Computed values

Crystal  Space group  System  Method  Hole mass (harmonic mean over directions) [m_e]
SnPbSi$_2$O$_8$  Imm2, orthorhombic  at 5 GPa  revPBE  1.468
rock-salt MgS  Fm-3m  +2.25% biaxial strain in the (111) plane  PBE  0.489